ωB97X-D3(BJ) predicts that gaseous H3PO3 (name: phosphonic acid) has a Hirshfeld charge on each OH group of -0.03 e, a Hirshfeld charge on the PH group of 0.51 e and a Hirshfeld charge on the O atom that bears no H of -0.43 e.
RPBE//rev-vdW-DF2 gives the reaction Ru(chd)(CO)3* + O* → Ru(CO)3* + cyclo[CH(O)CH2CH2CHCHCH]* on Ru(0001) precovered with 7.5 O per nm² (1.59 nm² cell, chd: 1,3-cyclohexadiene) (remark: the barrier may be too high, as the path starts above the reactants' lowest state; only an estimate, as no saddle converged; the clean surface's cell may differ in width; the clean surface's value is doubtful) an energy of the transition state less that on the clean surface, both relative to the gas of 2.58 eV.
RPBE//r2SCAN+rVV10 predicts that the etch step (*O)SnF3 + HF(g) + H2O(g) → *OH + H2O(g) + SnF4(g) (HF breaking the last Sn-O back bond, with H2O as the proton's relay; once the site has reacted with 2 HF; Sn in place of the reacting Si atom; the site also has a dative bond to *OH) on single-silanol-terminated (101) surface of α-cristobalite SiO2 with a hydroxyl density of 4.9 nm⁻² (1.63 nm² surface cell) (remark: not checked against measurements) has a reaction energy (from the separated reactants to the separated products, at the best site found) of -0.19 eV.
HSE06 + one-dimensional multiphonon theory predicts that vanadium at the hafnium position in baddeleyite-type HfO2 (total spin moment of 0 μB in the +1 charge state and 1 μB in the 0 charge state) (remark: the host also self-traps holes; depends on where the coupling is taken; such values missed their lab check badly, and real capture can be far faster) has a direct multiphonon capture cross-section at 300 K (hole capture at charge 0) of 3.4e-16 cm², a direct multiphonon capture cross-section at 150 K (hole capture at charge 0) of 2.7e-16 cm², a direct multiphonon capture cross-section at 450 K (hole capture at charge 0) of 4.7e-16 cm², a direct multiphonon capture coefficient at 300 K (hole capture at charge 0) of 2.2e-09 cm³/s and an activation energy of the capture cross-section near 300 K (hole capture at charge 0) of 0.02 eV.